First-principles data

free pair of neutral beryllium and tungsten atoms, lowest electronic state found, relative to the separate atoms / scalar-relativistic r2SCAN (remark: not checked against measurements; lacks spin-orbit coupling, which matters here) / interaction energy ΔE_int at 1.3 Å: 9.891 eV / interaction energy ΔE_int at 1.4 Å: 6.394 eV / interaction energy ΔE_int at 1.5 Å: 4.045 eV / interaction energy ΔE_int at 1.6 Å: 2.464 eV / interaction energy ΔE_int at 1.8 Å: 0.483 eV / interaction energy ΔE_int at 2 Å: -0.928 eV
substitutional nitrogen impurity (N_O) in an amorphous oxide of In and Zn in the atomic ratio 2:1, charge 0, with N bonded to Zn at 1.91 Å, In at 2.11 Å, In at 2.12 Å / DFT-r2SCAN (remark: a learned potential made the glass) / Bader effective charge of that N: -1.10 e
InGaZnO4 in the amorphous phase, O vacancy holding one H (charge 0; as H on metal; the missing O was bonded to 2 In and 1 Ga; nearest metals Ga at 2.1 Å, Ga at 2.3 Å, In at 2.5 Å, In at 2.7 Å and In at 3.4 Å) / DFT-r2SCAN (remark: not checked against measurements; a learned potential made the glass; it may ionize in a larger cell; this form is never the stable one in HSE06) / standard deviation of the full EPR spectrum due to In, Ga and H hyperfine splittings: 677.9 mT / RMS field spread σ_B of the whole In, Ga and H EPR hyperfine pattern about its center of gravity (largest single-nucleus contribution excluded): 34.9 mT / spin participation ratio (as a fraction of a cell of about 170 atoms): 0.034
beta-Ga2O3 (C2/m), point defect Mg_{Ga}, in its lowest form at each charge / DFT-HSE06 (remark: the supercell may bias an open shell's anisotropy; not checked against measurements) / CTL (+1/0) referenced to the valence band edge, cell volume changed hydrostatically by -1.5%: 0.382 eV / CTL (+1/0) referenced to the valence band edge, cell volume changed hydrostatically by +1.5%: 0.438 eV / ε(+1/0) − E_VBM at -2% biaxial (001) strain: 0.256 eV / ε(+1/0) − E_VBM at +2% biaxial (001) strain: 0.498 eV / defect level E(+1/0) − E_v, uniaxially stressed along [100] to -1% strain: 0.366 eV / defect level E(+1/0) − E_v, uniaxially stressed along [100] to +1% strain: 0.454 eV
NiAl (Pm-3m), randomly placed interstitial O atoms, 11.8 per 100 lattice sites, atoms at rest, averaged over directions / r2SCAN + Kubo-Greenwood on PBEsol geometries (remark: not checked against measurements) / ρ_0: 129 uOhm cm / ratio of residual resistivity ρ_0 to defect content: 11 μΩ cm per % of sites
clean ruthenium (0001) surface, tetrakis(dimethylamido)hafnium adsorbed on a full inhibitor layer of trimethoxy(propyl)silane (bound by Si(nPr)(OMe)3 → SiC6H15O3* + ½ H2; 1.9 per nm²), 1.57 nm² cell / rev-vdW-DF2//r2SCAN+rVV10 (remark: not checked against measurements) / E_ads of the molecule (negative = bound): -0.64 eV
gaseous SeCl3, name: selenium trichloride / binary-encounter-Bethe (BEB) theory on Hartree-Fock orbitals with an ωB97M-V threshold (remark: not checked against measurements) / total electron ionization cross section at 70 eV: 12.8 Å² / total electron ionization cross section at 100 eV: 12.2 Å² / total electron ionization cross section at 200 eV: 9.40 Å² / total electron ionization cross section at 500 eV: 5.36 Å² / total electron ionization cross section at 1000 eV: 3.20 Å²
In-Ga-Zn oxide (amorphous, 5:1:3 metal atomic ratio), In atom (bonded to 5 O at 2.12 to 2.22 Å), defect-free, quenched sample 4 / HSE06 on r2SCAN geometries (remark: such values missed their lab check, which had only other elements; a learned potential made the glass) / ¹¹⁵In NQCC (C_Q): -197 MHz
SiCl3⁺ + OH + 2e⁻ channel in electron ionization of gas-phase SiCl3(OH) / CCSD(T)//ωB97X-D3(BJ) (remark: not checked against measurements) / thermochemical threshold at 0 K: 13.41 eV
the aqueous cleavage of the Ge-Ge bond of GeH(GeH3)F-GeH3 (a cluster model of germanium) by HF, 3 further explicit waters, etchant at 1 mol/L, associative path / LC-ωPBE-D3(BJ)/SMD//B3LYP-D4 (remark: this method missed its lab check; ωB97M-V's barriers for Ge and SiGe are far above those from measured etch rates) / activation free energy at 25 °C (largest rise from the reactants or any earlier minimum): 163.5 kJ mol⁻¹ / log10(k_Eyring/s⁻¹) per bond at 25 °C with 1 mol/L etchant: -15.9
B2 LaMg, r2SCAN structure / HSE06 + Boltzmann transport with a constant mean free path (remark: not checked against measurements) / transverse orbital magnetoresistance Δρ/ρ at Bλ = 100 T nm (averaged over three axes): 0.40 % / transverse orbital magnetoresistance Δρ/ρ at Bλ = 1000 T nm (averaged over three axes): 11 % / longitudinal orbital magnetoresistance Δρ/ρ at Bℓ = 100 T nm, averaged over three axes: 0.20 % / longitudinal orbital magnetoresistance Δρ/ρ at Bℓ = 1000 T nm, averaged over three axes: 8.3 %
an isolated pair of neutral Na and Xe atoms, lowest electronic state found, positive if the Xe end is positive / scalar-relativistic r2SCAN (remark: the basis may hold a barely bound electron too tightly) / μ(R = 0.35 Å): 0.19 D
NH2/NH-terminated amorphous Si3N4 (4.3 NH2/nm², 4.3 NH/nm²), tetrakis(dimethylamido)hafnium adsorbed on a full inhibitor layer of CF3COOH (bound by CF3COOH + NH2* → C2O2F3* + NH3; 3.4 per nm²), 1.16 nm² cell, gas at 10 Pa / transition-state theory on HSE06-D3(BJ)//r2SCAN+rVV10 (remark: not checked against measurements; one patch of a glass that a learned potential made; the slab has a lower form; with estimated vibrations) / lg θ_eq for molecular adsorption at 250 °C, with no reactions considered: -10.4
[Cr(H2O)6]^3+ + C3H4N2 <=> [Cr(C3H4N2)(H2O)5]^3+ + H2O (aqueous), ligand, in any protonation state: pyrazole / ωB97M-V/C-PCM//B3LYP-D4 with no outer waters (remark: the same calculation in ωB97M-V/SMD missed its lab check) / log10 of the association constant at 25 °C: 6.8
the gas-phase dissociation Sn(OH)2⁻ → Sn(OH) + OH⁻ / ωB97M-V//ωB97X-D3(BJ) (remark: not checked against measurements) / D(0 K): 2.89 eV
surface step Mo(OH)Cl3* + H* → MoCl3* + H2O* on the (110) face of molybdenum / harmonic transition-state theory on optB88-vdW//rev-vdW-DF2 (remark: the same calculation in rev-vdW-DF2 missed its lab check on barriers; only an estimate, as no saddle converged; further bonds break past the saddle) / 200 °C forward rate constant per site at unit coverages, log10(k/s⁻¹): -6.6 / 300 °C forward rate constant per site at unit coverages, log10(k/s⁻¹): -2.8 / 400 °C forward rate constant per site at unit coverages, log10(k/s⁻¹): -0.1 / log10 of the site-normalized backward rate constant in s⁻¹ at unit coverages, 300 °C: 13.1
O vacancy near the SiO2/4H-SiC(1-100) interface, 3.2 Å into the amorphous SiO2 from interface 2, at a site bonded to 2 Si / HISS (remark: one site in one model; shallow levels aren't counted) / stable charge state at the VBM of 4H-SiC: 2 e / stable charge state at the CBM of 4H-SiC: 0.00 e
bare amorphous Al2O3, aniline adsorbed, 1.11 nm² cell, gas at 10 Pa / transition-state theory on rev-vdW-DF2//r2SCAN+rVV10 (remark: this method missed its lab check on desorption; one patch of a glass that a learned potential made) / lg θ_eq for molecular adsorption at 250 °C, with no reactions considered: -0.1
m-ZrO2(-111), clean surface, etch step *ZrCl + *O + HCl(g) → *ZrCl-Cl + *O-H (HCl splitting its H-Cl bond; once the site has reacted with 1 HCl), 1.33 nm² cell / RPBE//r2SCAN+rVV10 (remark: not checked against measurements) / ΔE_rxn (separated reactants → product): 0.11 eV
CH4 on α-cristobalite SiO2(101) with 2.4 trimethylsiloxy and 2.4 OH groups per nm², coverage 0.61 per nm², intact / RPA+rSE@PBEsol//r2SCAN+rVV10 (remark: not checked against measurements; one of several forms of this termination) / adsorbate binding energy E_b (more negative = stronger binding): -0.20 eV
gas-phase cleavage of the parent ion NH2OH⁺ into the fragment ion H2NO⁺ and atomic H, parent molecule: hydroxylamine / ωB97M-V//ωB97X-D3(BJ) (remark: not checked against measurements) / D(0 K): 3.27 eV
3-atom Cu cluster on the TiN(111) surface terminated with a monolayer of O substituting for the next N layer, lowest form found, unreacted with the surface / RPBE (remark: the same calculation in r2SCAN+rVV10 missed its lab check; an idealized termination) / island binding energy per atom with respect to well-separated adatoms (> 0 if bound): 0.74 eV / energy to remove one atom from the cluster as an isolated adatom: 1.68 eV / E_form per atom (vs. bulk metal): 1.22 eV / E_b/n relative to isolated gas-phase atoms (positive = bound): 1.82 eV
calcium-doped HfO2 in the polar Pca2_1 phase, Ca on 3.12% of cation sites with compensating V_O on 1.56% of O sites, (111) film at -3% biaxial strain, one quasi-random Hf31CaO63 cell, uniform polarization reversal through the tetragonal structure / DFT-r2SCAN (remark: not checked against measurements; the tetragonal structure is no minimum here, so the path may pass by others) / ferroelectric switching energy barrier: 42.2 meV per formula unit / end-point energy difference of the switching path (final minus initial) at fixed dopant arrangement: 26.5 meV per formula unit / spontaneous polarisation along c, taken as half the switched charge: 52.0 μC/cm²
reaction CH* → C* + H* on Si-terminated TiSi(210) (axes b < c < a) / optB88-vdW//rev-vdW-DF2 (remark: the same calculation in rev-vdW-DF2 missed its lab check) / activation barrier relative to the adsorbed reactant: 1.51 eV
3C-SiC (F-43m), point defect Be_{C}, neutral, 2 unpaired electrons, 1e20 defects/cm³ / PBEsol (partly with r2SCAN force constants) + T-matrix and Boltzmann transport (remark: the same calculation in r2SCAN missed its lab check; leaves out scattering by the defect's spin or reorientation; from a small supercell, whose images affect the defect strongly) / average phonon-defect scattering rate at 2 THz: 3.7 ns⁻¹ / average phonon-defect scattering rate at 3 THz: 60 ns⁻¹ / average phonon-defect scattering rate at 4 THz: 310 ns⁻¹ / average phonon-defect scattering rate at 6 THz: 220 ns⁻¹ / average phonon-defect scattering rate at 8 THz: 190 ns⁻¹ / average phonon-defect scattering rate at 12 THz: 140 ns⁻¹
polar orthorhombic HfO2 (space group 29) with a cation-site Ti fraction of 6.25%, (111) film at +1% biaxial strain, one quasi-random Hf30Ti2O64 cell, uniform polarization reversal with the polar and spacer layers swapping roles / DFT-PBEsol (remark: the same calculation in r2SCAN+rVV10 missed its lab check; real films switch at far lower fields) / theoretical intrinsic coercivity from the steepest slope of the polarization-reversal path, forward: 11.5 MV/cm / intrinsic coercive field for backward switching, from the steepest slope of the energy path: 11.5 MV/cm
wurtzite ZnO, point defect Mn_{Zn} / DD-RSH-CAM (remark: less sure for a partly filled d or f shell; the host's gap may be too wide; this method missed its lab check) / charge-state transition level (2+/+) referenced to the VBM: 0.40 eV / charge-state transition level (2+/+) under the CBM: 3.54 eV / charge-state transition level (+/0) referenced to the VBM: 1.63 eV / charge-state transition level (+/0) under the CBM: 2.31 eV
gaseous NiOI, name: iodooxonickel / ωB97M-V//ωB97X-D3(BJ) (remark: not checked against measurements; probably a little low, as the bonds to iodine come out too short) / vertical first electron affinity: 3.42 eV / first VDE of the corresponding monoanion: 3.48 eV
clean a-HfO2 surface, reaction [C6H7N]* + MoCl5 → [C6H7N]·MoCl5 at a full inhibitor layer of aniline (bound by aniline → C6H6N* + H*; 1.7 per nm²), 1.19 nm² cell, gas at 10 Pa / transition-state theory on r2SCAN+rVV10 (remark: not checked against measurements; one patch of a glass that a learned potential made; with estimated vibrations) / base-10 logarithm of the per-site net rate in s⁻¹ at 250 °C, assuming no competing reactions: -14.2 / base-10 logarithm of the per-site net rate in s⁻¹ at 400 °C, assuming no competing reactions: -6.5 / base-10 logarithm of the per-site net rate in s⁻¹ at 550 °C, assuming no competing reactions: -1.8
reactant complex of the gas-phase ligand exchange SiH3N(CH3)2 + Al(N(CH3)2)3 → SiH2(N(CH3)2)2 + AlH(N(CH3)2)2, singlet / PBE0-D3(BJ)//ωB97X-D3(BJ) (remark: not checked against measurements) / relative enthalpy at 298 K (vs. separated reactants): -89.6 kJ mol⁻¹
short-circuited Ru(0001)/Hf0.5Zr0.5O2(111)/Ru(0001) capacitor with a polar Pca2_1 film, 6 cation planes thick, ordered alloy, hcp Ru strained to fit the film, abrupt single-domain model, polarization counted from cubic fluorite, with W in place of all the outermost cations and 1 O added for each outermost cation at its top interface, polarized away from the top interface / r2SCAN+rVV10 (remark: not checked against measurements; the film became distorted at an interface) / normal component of the electric field within the film (negative if directed against the polarisation): 1.6 MV/cm
cleavage of hydrogen from surface-bound CNH, with CN and H both staying adsorbed, on CoSi2(111) terminated by silicon / r2SCAN+rVV10//rev-vdW-DF2 (remark: the same calculation in rev-vdW-DF2 missed its lab check) / activation barrier relative to the adsorbed reactant: 1.24 eV